Simulation summary

Within GGA-PBEsol, Fe9O10 [P-1] (remark: not the ground state) is found to have a formation enthalpy of -0.96 eV atom⁻¹.
Pt₅NiAs [P4/mmm, no. 123] was studied in r2SCAN+rVV10, where its magnetization M equals 0.00 μB/atom.
Cu₃Al₅ [C2/m, no. 12] was studied in r²SCAN, where its DOS within ~0.2 eV of EF equals 0.310 states/eV per atom.
Ni7GaAs2 [I4/mmm] (+2% biaxial strain in the (001) plane) was studied in r²SCAN, where its unit-cell parameter a equals 3.706 Å, its lattice parameter c equals 18.12 Å, its crystallographic density Dx equals 8.411 g/cm^3, its avg. NN distance rNN equals 2.364 Å, its shortest Ga–neighbor distance in the first coordination shell equals 2.497 Å and its longest Ga bond length in the first coordination shell equals 2.620 Å.
Within MACE-MPA-0 (machine-learned potential), LiAgCrO₄ [I4̄, no. 82] is found to have a lowest zone-centre optic mode frequency (negative when imaginary) of 67.22 1/cm.
Within HSE, W₃Si₂ [P4/mbm, no. 127] ((001)-plane biaxial strain: +1%) is found to have a DOS within ~0.2 eV of EF of 0.365 states/eV per atom, an E_strained − E_unstrained of 3.023 meV per atom and a ⟨σ∥⟩ (tension positive) of 3.509 GPa.
Within r²SCAN, Ba₃Al₂In₄ [C2/m, no. 12] (under an applied pressure of 3 GPa) is found to have a DOS within ~0.2 eV of EF of 0.453 states/eV per atom.
Within GGA-PBEsol, 75R-silicon carbide is found to have a calculated Eg^dir of 2.965 eV. Experimentally, SiC (cubic, F-43m) has a smallest direct gap of 6.0 eV (300 K).
Within HSE, Al₃VO₇ [R3m, no. 160] (in the Ga₃VO₇ lattice) is found to have a calculated Eg^dir of 4.885 eV and a hole eff. mass (directional harmonic avg.) of 2.170 mₑ.
HfCuSi [P63/mmc] was studied in DFT-LDA, where its DOS within ~0.2 eV of EF equals 0.325 states/eV per atom.
Within HSE, Co₂GaGe [Fm3̄m, no. 225] (in the Co₂AlGe lattice) is found to have a calculated band gap of 0.00 eV.
Within GGA-PBEsol, TbPdC2 [Amm2] is found to have a V/N of 13.4 Å³ per atom.
V5Ge3 [P63/mcm] (-2% uniaxial strain along [1-100]) was studied in r²SCAN (remark: doubtful), where its DOS within ~0.4 eV of EF equals 0.691 states/eV per atom, its spin polarization ratio near the Fermi energy equals 11.73 %, its highest spin moment of any atom equals 1.080 μB, its E_strained − E_unstrained equals 4.358 meV per atom and its uniaxial tensile stress (negative in compression) equals -4.929 GPa.
Within r²SCAN, SrRuFeO6 [P312] is found to have a highest spin moment of any atom of 2.493 μB.
SbTiO₃ [R3m, no. 160] was studied in GGA-PBEsol, where its V/N equals 12.9 Å³ per atom.
Within r²SCAN, ScTi₂VO₆ [R3, no. 146] (R3 atomic arrangement with 88% mixed pairs) is found to have a V/N of 10.8 Å³ per atom.
Within HSE, Li₈Sn [I4/mmm, no. 139] is found to have a DOS within ~0.2 eV of EF of 0.278 states/eV per atom.
Within PET-OMat-S (machine-learned potential), Ti2MoSeTe5 [Cm] (remark: doubtful: it includes the strain energy of another functional's geometry) is found to have a formation enthalpy of -0.51 eV atom⁻¹.
CsZnBi [P4/nmm, no. 129] was studied in r2SCAN+rVV10 (remark: doubtful: it includes the strain energy of another functional's geometry), where its formation enthalpy equals -0.35 eV atom⁻¹.
Within r²SCAN, Pb₄SnS₅ [R3̄m, no. 166] is found to have a calculated Eg^dir of 0.428 eV.
Within PET-MAD-S 1.6 (machine-learned potential), In₇PAs₄Sb₂ [R3m, no. 160] is found to have an elastic tensor component C44 of 20.82 GPa, a νH of 0.304, a Vickers hardness predicted by an empirical model of 3.575 GPa, an isotropic aggregate VP of 3.909 km/s, an aggregate shear-wave velocity VS of 2.076 km/s and a θD^el of 222.9 K.
NaBiSTe [R3m, no. 160] was studied in GGA-PBEsol (remark: doubtful), where its hole eff. mass (directional harmonic avg.) equals 0.624 mₑ.
TiPtS2Se2 [P-3m1] (-0.75% biaxial strain in the (11-20) plane) was studied in HSE, where its calculated Eg^dir equals 0.383 eV.
Within DD-r2SCANH, LiAgPb₂Cl₆ [R3, no. 146] is found to have a calculated Eg^dir of 5.577 eV and a median photon energy hν for optical transitions of 9.185 eV.